First-principles data

Crystal  Space group  Method  Result
silver magnesium indium selenide (AgMgInSe₃)  I4̄2d, #122  r2SCAN+rVV10  formation energy -0.81 eV/atom
LiZn2GaSe4  I-42m  HSE06  calculated minimum direct band gap 2.81 eV; calculated E_gap with SO coupling 2.69 eV